First-principles data

Within r2SCAN+rVV10, CaAl2Se4 [P4/nbm] is found to have an average Bader charge of Ca of 1.56 e, an average Bader charge of Al of 2.23 e and an average Bader charge of Se of -1.51 e.

Within r²SCAN, the Ag-Zn-In compound Ag4Zn4In [I4/mmm, #139] is found to have an average Bader charge of Ag of -0.20 e, an average Bader charge of Zn of 0.16 e and an average Bader charge of In of 0.18 e.

Within r²SCAN, Ba2Co2Ge2C [P-1] is found to have an average Bader charge of Ba of 1.25 e, an average Bader charge of Co of -0.15 e, an average Bader charge of Ge of -0.59 e and an average Bader charge of C of -1.01 e.

Within r²SCAN, the Hf-Mn-Ir compound Hf2MnIr [Fm-3m, #225] is found to have an average Bader charge of Hf of 1.56 e, an average Bader charge of Mn of -0.60 e and an average Bader charge of Ir of -2.52 e.

Within r2SCAN+rVV10, Ba3AsN [P63/mmc, #194] is found to have an average Bader charge of Ba of 1.23 e, an average Bader charge of As of -1.93 e and an average Bader charge of N of -1.77 e.

KIF4 [I4/mcm] was studied in r²SCAN, where its average Bader charge of K equals 0.92 e, its average Bader charge of I equals 1.91 e and its average Bader charge of F equals -0.71 e.

Within r2SCAN+rVV10, CeSe2S [P21/m] is found to have an average Bader charge of Ce of 1.87 e, an average Bader charge of Se of -0.40 e and an average Bader charge of S of -1.07 e.

the Ti-Nb-Rh-Au compound TiNbRhAu [P4mm, #99] was studied in r²SCAN, where its average Bader charge of Ti equals 1.34 e, its average Bader charge of Nb equals 0.99 e, its average Bader charge of Rh equals -1.26 e and its average Bader charge of Au equals -1.07 e.